First-principles data

Nb₃Ag₂ (space group Fmmm); PET-MAD-S 1.6 (machine-learned potential); bulk modulus: 140 GPa